{"formula": "amorphous indium gallium zinc oxide with an atomic ratio of In:Ga:Zn = 5:1:6", "case": "In atom (neighbours O at 2.06, 2.08, 2.11 and 2.26 Å; nearest metal In at 2.97 Å; 1.98 Å from the defect) at an O vacancy holding one H (charge 0; as H on metal; the missing O was bonded to 2 In and 2 Zn; nearest metals Zn at 1.9 Å, In at 2.0 Å, In at 2.0 Å, Zn at 2.3 Å and Zn at 3.1 Å)", "xc": "HSE06 on r2SCAN geometries", "remark": "not checked against measurements; a learned potential made the glass; it may ionize in a larger cell; this method's Ga and In couplings were 30 to 70% too small in two measured radicals; the isotropic part lacks core polarization; this form is never the stable one in HSE06", "isotropic hyperfine interaction with the indium-115 nucleus [MHz]": 298, "smallest-magnitude principal value of the ¹¹⁵In hyperfine tensor [MHz]": 281, "principal value of A(¹¹⁵In) with the second-largest magnitude [MHz]": 283, "¹¹⁵In hyperfine coupling tensor principal component (largest in magnitude) [MHz]": 331}
{"formula": "amorphous InGaZnO4 of low density (5.53 g/cm³)", "case": "In atom (neighbours O at 2.11, 2.14, 2.16, 2.26, 2.27 and 2.35 Å; nearest metal Zn at 3.00 Å; 5.82 Å from the defect) at an O vacancy holding one H (charge 0; as H on metal; the missing O was bonded to 1 Ga and 2 Zn; nearest metals Zn at 1.6 Å, Zn at 1.8 Å, Ga at 2.2 Å, Zn at 3.3 Å and Ga at 3.3 Å)", "xc": "r2SCAN", "remark": "not checked against measurements; a learned potential made the glass; this method's Ga and In couplings were 30 to 70% too small in two measured radicals; the isotropic part lacks core polarization; this form is never the stable one in HSE06", "isotropic hyperfine interaction with the indium-115 nucleus [MHz]": 48.9, "smallest-magnitude principal value of the ¹¹⁵In hyperfine tensor [MHz]": 47.1, "principal value of A(¹¹⁵In) with the second-largest magnitude [MHz]": 47.2, "¹¹⁵In hyperfine coupling tensor principal component (largest in magnitude) [MHz]": 52.3}
{"formula": "amorphous In-Ga-Zn oxide (In:Ga:Zn = 2:3:1)", "case": "In atom (neighbours O at 2.07, 2.12, 2.15, 2.16 and 2.44 Å; H at 2.07 Å; nearest metal Zn at 3.00 Å; 2.07 Å from the defect) at an O vacancy with one H 2.3 Å away (charge 0; as H on metal; the missing O was bonded to 2 In and 1 Ga; the metals nearest to the vacant site are Ga at 1.7 Å, In at 1.8 Å, In at 2.5 Å, Ga at 2.9 Å and Zn at 3.1 Å)", "xc": "LAK on r2SCAN geometries", "remark": "not checked against measurements; a learned potential made the glass; the isotropic part lacks core polarization; this form is never the stable one in HSE06", "isotropic hyperfine interaction with the indium-115 nucleus [MHz]": 281, "smallest-magnitude principal value of the ¹¹⁵In hyperfine tensor [MHz]": 255, "principal value of A(¹¹⁵In) with the second-largest magnitude [MHz]": 257, "¹¹⁵In hyperfine coupling tensor principal component (largest in magnitude) [MHz]": 329}
{"formula": "amorphous indium gallium zinc oxide with an atomic ratio of In:Ga:Zn = 1:4:1", "case": "In atom (neighbours O at 2.11, 2.20, 2.22, 2.25, 2.28 and 2.29 Å; nearest metal Ga at 3.28 Å; 6.25 Å from the defect) at an O vacancy with one H 4.3 Å away (charge 0; as H on metal; the missing O was bonded to 3 Ga; the metals nearest to the vacant site are Ga at 1.7 Å, Zn at 2.0 Å, In at 2.1 Å, Ga at 3.1 Å and Zn at 3.4 Å)", "xc": "HSE06 on r2SCAN geometries", "remark": "not checked against measurements; a learned potential made the glass; this method's Ga and In couplings were 30 to 70% too small in two measured radicals; the isotropic part lacks core polarization; this form is never the stable one in HSE06", "isotropic hyperfine interaction with the indium-115 nucleus [MHz]": 17.6, "smallest-magnitude principal value of the ¹¹⁵In hyperfine tensor [MHz]": 17.3, "principal value of A(¹¹⁵In) with the second-largest magnitude [MHz]": 17.6, "¹¹⁵In hyperfine coupling tensor principal component (largest in magnitude) [MHz]": 17.9}